Calculated properties

1. amorphous In-Ga-Zn oxide (In:Ga:Zn = 1:4:1), O atom (bonded to 1 In, 2 Ga and 1 Zn at 1.97 to 2.07 Å), defect-free, quenched sample 1: LAK on r2SCAN geometries (remark: such values missed their lab check; a learned potential made the glass) quadrupole coupling C_Q of ¹⁷O 2.57 MHz
2. zinc-blende Ge0.5Si0.5, point defect N_{Ge}: HSE06 (remark: this method missed its lab check) transition level above valence band (0/-1) 0.80 eV, transition level below conduction band (0/-1) 0.29 eV
3. free-standing (100) film of 3 cation layers cut from body-centred tetragonal (P42/mnm) ZnO, bare slab, Miller indices for a 5.5 × 5.5 × 3.3 Å cell: HSE06 on r2SCAN+rVV10 geometries (remark: not checked against measurements; the k-mesh can miss a band edge) electron affinity (from the bulk band edge, mean of both faces) 4.27 eV
4. amorphous In-Ga-Zn oxide (In:Ga:Zn = 4:2:3), defect-free, quenched sample 4: r2SCAN ΔSCF (remark: such values missed their lab check; a learned potential made the glass) change in the mean binding-energy difference O 1s less In 3d (relative to crystalline In2O3) 0.10 eV, change in the mean binding-energy difference O 1s less Ga 2p (relative to crystalline β-Ga2O3) -0.34 eV, change in the mean binding-energy difference O 1s less Zn 2p (relative to crystalline ZnO) -0.36 eV
5. bare Au(111), ordered monolayer of the thiol C18H38S (R-SH → RS* + ½ H2, R = octadecyl), 5.49 molecules per nm², 2 per cell: r2SCAN+rVV10 on rev-vdW-DF2 geometries (remark: this kind of calculation missed its lab check; without the metal adatoms that real thiolates bind; such changes were mostly too negative; without the herringbone reconstruction) change in work function on coating -1.55 eV
6. free-standing HfO2 slab (parent phase: polar orthorhombic Pca21, orientation: (110), cation layers: 8), polar c axis, bare surfaces: r2SCAN+rVV10 (remark: not checked against measurements) mean cation Bader charge in cation layer 1 (counted from the surface, mean of both faces) 2.58 e, mean cation Bader charge in cation layer 2 (counted from the surface, mean of both faces) 2.65 e, mean cation Bader charge in cation layer 3 (counted from the surface, mean of both faces) 2.66 e, mean cation Bader charge in cation layer 4 (counted from the surface, mean of both faces) 2.66 e
7. gas-phase elimination of atomic chlorine from PHCl2⁺ yielding PHCl⁺: ωB97M-V//ωB97X-D3(BJ) (remark: not checked against measurements) dissociation energy at 0 K 2.70 eV
8. anatase-phase TiO2 in which 2 Ga and 1 W replace Ti atoms in a cell of 8 formula units, space group Cm, lowest-energy configuration sampled, fully relaxed at zero pressure: PBEsol (remark: not checked against measurements) calculated band gap 2.24 eV
9. HfBr4 adsorbed on TiN(111), with a full layer of NH in the places of the next N, coverage 1.08 per nm², intact: rev-vdW-DF2 (remark: an idealized termination) shortest bond from adsorbate Hf to surface N 2.27 Å
10. isolated Cu⁰–Ba⁰ atom pair, lowest-energy state found, separate α and β spatial orbitals: scalar-relativistic r2SCAN expectation value of S² (2.2 Å apart) 0.75, expectation value of S² (2.4 Å apart) 0.75
11. gaseous AlMe3(CO)⁺, doublet, cation of: carbonyltrimethylaluminium: ωB97X-D3(BJ) highest Hirshfeld spin population on one methyl ligand 0.75, Hirshfeld spin population on the carbonyl ligand 0.01
12. gaseous ZnFBr, name: bromofluorozinc: binary-encounter-Bethe (BEB) theory on Hartree-Fock orbitals with an ωB97M-V threshold (remark: not checked against measurements) total electron-impact ionization cross section at 100 eV 7.20 Å², total electron-impact ionization cross section at 200 eV 6.07 Å², total electron-impact ionization cross section at 500 eV 3.90 Å², total electron-impact ionization cross section at 1000 eV 2.50 Å²
13. H3PO4-mediated Si–N bond scission in aqueous solution at a SiH-NH vertex of the Si4(NH)6 cage (silicon nitride cluster model, H on the other vertices), 3 extra explicit H2O, [etchant] = 1 M, direct route, no adduct: r2SCAN-D4/SMD//B3LYP-D4 (remark: this method missed its lab check; the change with temperature is unreliable; ωB97M-V's Si-N barriers are far below those from measured etch rates) log10 of the Eyring rate per bond in s⁻¹ (80 °C, 1 mol/L of etchant) 11.8, log10 of the Eyring rate per bond in s⁻¹ (160 °C, 1 mol/L of etchant) 10.0
14. P2H4(g) dissociating to PH2(g) + PH2(g), parent molecule: diphosphane: B2GP-PLYP-D3(BJ)//ωB97X-D3(BJ) (remark: not checked against measurements) bond dissociation energy at 0 K 2.34 eV
15. an O vacancy near the interface of SiO2 on Si(110), 5.5 Å into the amorphous SiO2 from interface 2, at a site bonded to 2 Si: HSE06 (remark: one site in one model; one charge is only metastable; not converged with the cell's size; this method missed its lab check; includes rebonding) mass-weighted displacement ΔQ between the charge states (+2/0) 15.1 amu^½ Å
16. gaseous Ga(iPr)3⁻, doublet, anion of: triisopropylgallium: ωB97X-D3(BJ) Ga-C distance (center to ligand) 2.054 Å, smallest C-Ga-C angle 108 degrees, largest C-Ga-C angle 112 degrees
17. bare CoSi2(111), ending in a Si-Co-Si trilayer, O atom (bonded to C, and to Si of the surface) of intact adsorbed Mo(CO)6, coverage 0.91 per nm²: RPBE ΔSCF on r2SCAN+rVV10 geometries (remark: not checked against measurements; at best metastable, as a reacted form is lower) core-level O 1s binding-energy shift (relative to O bonded to C in gaseous hexacarbonylmolybdenum, after adding the adsorbate-free surface's work function) -2.54 eV
18. LaScO3 crystallized in a perovskite lattice, epitaxial (001) film, +2% in-plane biaxial strain, P21/m symmetry, axes a_pc ≤ b_pc: PBEsol (remark: not checked against measurements) lattice constant a 4.108 Å, lattice constant b 4.108 Å, lattice constant c 3.970 Å, volume per formula unit 66.97 Å³, mean bond angle at the anions that join octahedra 147.6 degrees, largest deviation of a cell angle from 90° 1.4 degrees
19. the aqueous half-reaction [Cu(SO4)(H2O)5] + e⁻ ⇌ [Cu(SO4)(H2O)2]⁻ + 3 H2O, ligand, in any protonation state: sulfate: ωB97M-V/SMD//B3LYP-D4 with 12 explicit outer waters (remark: the method's mean absolute error on like measurements is 0.19 V) standard reduction potential vs SHE 0.09 V
20. polycrystalline fcc Ag interconnect line with no liner, depth-to-width ratio 2, at 295 K, specularity p = 0, grain length equal to conductor width: r2SCAN + a Boltzmann-Landauer line model (remark: not checked against measurements; some of the line model's inputs missed their lab checks; the grain boundaries' resistance may not be converged; the grain boundaries' resistance may depend on the cell) resistance per length (8 nm wide trench) 909 Ω/μm, resistance per length (10 nm wide trench) 484 Ω/μm, resistance per length (15 nm wide trench) 156 Ω/μm, resistance per length (20 nm wide trench) 71.3 Ω/μm, resistance per length (50 nm wide trench) 6.56 Ω/μm
21. gas-phase reaction WCl5 + Si(OH)(OSiH3)3 → W(OSi(OSiH3)3)Cl4 + HCl, second reactant: a molecular model of a lone silanol; surface modeled: silica: ωB97X-D3(BJ) W-Cl distance (reacting bond in the first reactant) 2.30 Å, W-Cl Mayer bond order (reacting bond in the first reactant) 1.10, Hirshfeld charge on the W in the first reactant 0.51 e, H-O distance (reacting bond in the second reactant) 0.96 Å, H-O Mayer bond order (reacting bond in the second reactant) 0.93
22. isolated Rh adatom on Rh(111) with 0.25 ML of Au substituted into the surface layer: transition-state theory on r2SCAN+rVV10 with PBEsol's prefactor (remark: not checked against measurements; functionals disagree on its spin; the slab's magnetism may be an artefact; the added element's arrangement is assumed) rate per path of hopping in the easiest direction (25 °C) 130 s⁻¹, rate per path of hopping in the easiest direction (100 °C) 14000 s⁻¹, rate per path of hopping in the easiest direction (250 °C) 3.1e+06 s⁻¹, rate per path of hopping in the easiest direction (400 °C) 6.1e+07 s⁻¹
23. MeOH adsorbed on Ru(0001), with a full layer of H in fcc hollows, coverage 0.99 per nm², intact: r2SCAN+rVV10 deformation energy of the surface 0.02 eV, deformation energy of the adsorbate 0.00 eV, interaction energy of the deformed adsorbate and surface -0.33 eV, nonlocal dispersion term of the adsorption energy -0.20 eV, zero-point energy change on adsorption 0.03 eV, highest harmonic wavenumber of the adsorbate 3780 cm-1
24. H-covered Ge(110), reaction BH3(g) + H* → BH2* + H2(g) (exchange with a surface group; the two bonds swap partners) at a surface Ge atom, 1.36 nm² cell: rev-vdW-DF2//r2SCAN+rVV10 (remark: not checked against measurements) reaction energy (from the separated reactants to the separated products) -0.32 eV